Calculated properties

Formula	Space group	Case	Method	Remark	Substitution energy [eV]
CoAl	#187	Pt dopant on a Co site (PtCo), 1 in 18	PET-OMat-S (machine-learned potential)	-	-1.02
Al₄HfBa	#216	Ta dopant on a Hf site (TaHf), 1 in 4	r2SCAN	doubtful: it includes the strain energy of another functional's geometry	1.41
orthorhombic SnAg₃	-	Zn dopant on an Ag site (ZnAg) (site 2 of 2), 1 in 24	r2SCAN	doubtful: it includes the strain energy of another functional's geometry	0.25
Ga₅BAs₆	#25	Si dopant on an As site (SiAs) (site 4 of 4), 1 in 12	MACE-MPA-0 (machine-learned potential)	-	1.06
Zn₄MgSSe₄	#8	Te dopant on a Se site (TeSe) (site 3 of 4), 1 in 12	PW91	doubtful: it includes the strain energy of another functional's geometry	1.08
ordered Ge₀.₅Si₀.₅O₂	#65	In dopant on a Si site (InSi), 1 in 4	PET-OMat-S (machine-learned potential)	-	5.95
zinc blende AlP	-	Zn dopant on an Al site (ZnAl), 1 in 16	PBEsol	doubtful: it includes the strain energy of another functional's geometry	1.54
GaB₅P₃As₃	#156	Pb dopant on a B site (PbB) (site 3 of 5), 1 in 15	LAK	doubtful: it includes the strain energy of another functional's geometry	3.75
Al₃InP₂As₂	#6	S dopant on a P site (SP) (next to 3 Al and 1 In), under +2.4% of biaxial strain in the (001) plane ({0001} on the underlying hexagonal axes), 1 in 8	PBE	-	0.33
ordered NbAs₀.₇₅P₀.₂₅	#8	C dopant on a P site (CP), 1 in 6	r2SCAN+D3(BJ)-ATM	doubtful: it includes the strain energy of another functional's geometry	2.79
ZrHf₂CN₂	#156	Bi dopant on a Hf site (BiHf) (next to 3 C and 3 N), 1 in 8	r2SCAN	doubtful	7.22
HfSiC₂	#8	Al dopant on a Si site (AlSi) (site 1 of 4), 1 in 12	PET-OMAD-S (machine-learned potential)	-	0.67
La2Ti2O7	Cmc21	Nb substituting for Ti (site 2 of 2), 1 in 8	r2SCAN+D3(BJ)-ATM	doubtful: it includes the strain energy of another functional's geometry	1.99
SiC	#119	B dopant on a Si site (BSi), under -1.2% of biaxial strain in the (001) plane, 1 in 16	SevenNet-0+D3(BJ) (machine-learned potential)	-	1.67
RhTe2	Pa-3	I substituting for Te, 1 in 16	PBEsol	-	0.43
InGa4N5	I-4	P substituting for N (next to 4 Ga), 1 in 15	SevenNet-l3i5+D3(BJ) (machine-learned potential)	-	1.92
Ti6Ir7Al16	Fm-3m	Sn substituting for Al (9-fold site), 1 in 16	PET-MAD-S 1.6 (machine-learned potential)	-	1.57
MoTaS₂Te₂	#187	Ga dopant on a Mo site (GaMo), 1 in 4	rev-vdW-DF2	-	3.15
In2GaP2Bi	P3m1	Sn substituting for Bi, 1 in 4	r2SCAN	doubtful	0.05
Ga2O3	Ia-3	F substituting for O, 1 in 24	r2SCAN	doubtful	1.07
Al₂Y	#227	Lu dopant on an Y site (LuY), 1 in 8	MACE-MPA-0 (machine-learned potential)	-	0.15
NbPbO₃	#221	Ga dopant on a Pb site (GaPb), 1 in 8	LDA	doubtful: it includes the strain energy of another functional's geometry	-0.36
NbHfC₂	#123	Zr dopant on a Hf site (ZrHf), 1 in 8	PET-MAD-S 1.6 (machine-learned potential)	-	0.24
GeSSe	#156	P dopant on a Se site (PSe), 1 in 9	PET-MAD-S 1.6+D3(BJ) (machine-learned potential)	-	1.66
SrCuP	P63/mmc	S substituting for P, 1 in 8	LDA	doubtful: it includes the strain energy of another functional's geometry	-0.52
InIr₃	#221	Zn dopant on an In site (ZnIn), 1 in 8	PBEsol	-	-0.13
Ti₄CN₃	#123	S dopant on a N site (SN) (site 2 of 2), 1 in 12	PW91	doubtful: it includes the strain energy of another functional's geometry	2.44
W2MoReSe8	Pmm2	As substituting for Se (site 1 of 4), 1 in 16	vdW-DF	doubtful: it includes the strain energy of another functional's geometry	1.19
CaKCO₃F	#187	Na dopant on a K site (NaK), 1 in 4	MACE-MPA-0 (machine-learned potential)	-	0.37
Mg₂GeSiN₄	#4	Fe dopant on a Si site (FeSi), 1 in 4	PBE	doubtful: it includes the strain energy of another functional's geometry	4.42
Al₂PdLi	#225	Ag dopant on a Li site (AgLi), 1 in 8	LDA	doubtful	0.97
TiPBr	#156	Ge dopant on a P site (GeP), 1 in 9	SevenNet-l3i5 (machine-learned potential)	doubtful: it includes the strain energy of another functional's geometry	1.03